Calculated properties

We ran PBEsol on a (111)-oriented surface of CuSn2 [Fm-3m] (t_film = 11.1 Å) and found that its work function is 4.2 eV.
When a (10-10)-oriented surface of WNi2 [P6/mmm] (t_film = 14.0 Å) is calculated with AM05, the surface energy is 3.3 J/m².
We ran HISS+SOC on a (10-11)-oriented surface of hexalithium uranate [R-3m] (t_film = 10.3 Å) and found that its theoretical smallest direct gap is 4.787 eV.
We ran PET-OMat-S (machine-learned potential) on the (100) surface of ZrSe2 [Pca21] (6.7 Å film) and found that its surface energy is 0.6 J/m².
When a (101)-oriented surface of CoNi4Cu [P4/mmm] (t_film = 4.8 Å) is calculated with r2SCAN, the work function is 4.5 eV.
When the neutral point defect V(Ba) in BaYF5 [P4/mmm] (supercell size: 28 atoms) is calculated with PBEsol, the net spin moment of the cell is 2 μB and the largest spin moment on one atom is 0.212 μB.
When Ga2SeS [R3m] is calculated with r²SCAN+D3(BJ), the volume is 23 Å³ per atom.
When a (100)-oriented surface of Sr2Fe2OSe2F2 [I4/mmm] (t_film = 4.0 Å) is calculated with HSE06, the net moment is 0.9 μB per atom.
We ran PBEsol on a (010)-oriented surface of Rb2Cu2ZrS4 [C2/m] (t_film = 7.6 Å) and found that its ionization potential is 4.1 eV.
We ran rev-vdW-DF2 on the neutral point defect V(Pd) in Ca4PdAg [P4/mmm] (24-atom host supercell, chemical potentials taken from the elemental phases) (remark: doubtful: it includes the strain energy of another functional's geometry) and found that its defect formation energy is 2.1 eV.
When the point defect S(O) in 3R-copper indium oxide (1-in-14 replacement) is calculated with r2SCAN, the lattice constant a is 3.341 Å, the lattice constant c is 17.59 Å, the mean distance from the doped site to its nearest neighbour is 2.015 Å and the change in volume per atom is 3.707 %.
When TiRhAs [F-43m] is calculated with PBEsol, the energy of formation is -0.9 eV per atom.
When a (010)-oriented surface of vanadyl molybdate [Cm] (t_film = 7.4 Å) is calculated with HSE06, the ionization potential is 5.5 eV.
We ran HSE06 on LaIrRhSb2 [P4/nmm] and found that its theoretical band gap is 0.0 eV.
We ran HSE06 on Au substituting for Hg in HgCr2Se4 [I41/amd] (1 in 4) and found that its density of states within about 0.4 eV of the Fermi level is 0.167 states/eV per atom, its spin polarisation near the Fermi level is 41.22 %, its net spin moment of the cell is 23.14 μB and its largest spin moment on one atom is 3.165 μB.
When a (100)-oriented surface of In2AlNAs2 [I-4m2] (t_film = 5.9 Å) is calculated with HSE06, the theoretical smallest direct gap is 0.596 eV.
We ran MS1 on the point defect Pb(Mg) (site 3 of 3) in Mg3NbIr4 [P4/mmm] (1-in-12 replacement) (remark: doubtful: it includes the strain energy of another functional's geometry) and found that its substitution energy is 1.5 eV.
We ran PBEsol on the neutral point defect V(Co) in NpCo2 [Fd-3m] (supercell size: 24 atoms) and found that its mean outward shift of the defect site's first shell of neighbours is 0.075 Å and its largest shift of a host atom is 0.277 Å.
We ran HISS+SOC on a (101)-oriented surface of BeCu2I4 [I-42m] (t_film = 5.3 Å) and found that its electron affinity is 2.0 eV.
When a neutral C interstitial in Pt9Sn2Bi [P4/mmm] (24-atom cell) is calculated with r²SCAN+SOC, the density of states within about 0.4 eV of the Fermi level is 0.471 states/eV per atom.
When the neutral point defect H(i) in K2Ca2PAs [P4mm] (supercell size: 24 atoms) is calculated with r²SCAN+D3(BJ)-ATM, the net spin moment of the cell is 1 μB and the largest spin moment on one atom is 0.236 μB.
When a neutral Ge-on-Se antisite in Ge5S2SeTe2 [P1] (50-atom cell, from the pure elements) is calculated with MACE-MPA-0 (machine-learned potential), the defect formation energy is 1.4 eV.
When a (010)-oriented surface of BeZnSe2 [Pmc2_1] (t_film = 13.2 Å) is calculated with LDA, the ionization potential is 5.8 eV.
We ran LDA on the point defect Cl(S) in B1 yttrium monosulphide (1-in-16 replacement) and found that its density of states within about 0.4 eV of the Fermi level is 0.436 states/eV per atom.
When Li4Ba2SrCaBi4 [C2/m] is calculated with r2SCAN, the energy of formation is -1.0 eV per atom.
When a (110)-oriented surface of MgZrPdAg [F-43m] (t_film = 18.6 Å) is calculated with TM, the density of states within about 0.2 eV of the Fermi level is 0.691 states/eV per atom.
We ran r²SCAN+rVV10 on a (001)-oriented surface of Ti3CN2 [Cmcm] (t_film = 8.5 Å) and found that its work function is 3.2 eV.
When Hf4PtSe6Te4 [P3m1] is calculated with LDA (remark: doubtful: it includes the strain energy of another functional's geometry), the energy of formation is -1.0 eV per atom.
We ran HSE06 on the neutral point defect Ge(Au) in ZrAuGe2 [P4/mmm] (supercell size: 32 atoms) and found that its density of states within about 0.4 eV of the Fermi level is 0.377 states/eV per atom.
We ran r2SCAN on the neutral point defect Ag(i) in AgCr4AlS8 [F-43m] (supercell size: 28 atoms) (remark: not the ground state) and found that its largest shift of a host atom is 1.589 Å.
We ran TM on the point defect P(Ge) in CaMgGe [P4/nmm] (1-in-8 replacement) (remark: doubtful: it includes the strain energy of another functional's geometry) and found that its substitution energy is -0.5 eV.
When IrRh2Pt [R-3m] is calculated with r2SCAN, the lattice constant a is 2.719 Å, the lattice constant c is 26.69 Å, the density is 17.29 g/cm³, the mean distance to the nearest neighbour is 2.683 Å and the shortest distance between two atoms is 2.672 Å.